compound & space group & functional & result \\
\hline
Y2CuAu & #225 & PET-OMat-S (machine-learned potential) & lowest optical-branch frequency at the BZ center (negative for an imaginary mode) 56.79 cm-1 \\
Si3As4 & #227 & hybrid DFT (HSE06) & density of states within about 0.4 eV of the Fermi energy 0.308 states/eV per atom \\